Simulation summary

According to HSE06, fluorine replacing carbon next to titanium replacing silicon in 4H-SiC (4H polytype, charge 0, spin 1/2, on the hexagonal site of Si and the quasi-cubic site of C, about Cs symmetry, nucleus: Si with 4 C at 1.86 to 1.91 Å, 3.09 Å from the atom with the most spin, mean of 2 alike) (remark: the isotropic part lacks core polarization) has a Fermi-contact hyperfine coupling a for silicon-29 of -7.64 MHz and a silicon-29 dipolar hyperfine coupling constant (A∥ − A_iso)/2 of 0.35 MHz.

At the HSE06 level, Te on Si's site next to interstitial F in diamond cubic Si [Fd-3m] (charge 0, spin 1/2, about C3v symmetry, nucleus: Si with 4 Si at 2.35 to 2.36 Å, 3.68 Å from the atom with the most spin, mean of 6 alike) (remark: the cell is far too small for this state; sensitive to the k-mesh; the isotropic part lacks core polarization) shows a Fermi-contact hyperfine coupling a for silicon-29 of -12.8 MHz and a silicon-29 dipolar hyperfine coupling constant (A∥ − A_iso)/2 of -0.59 MHz.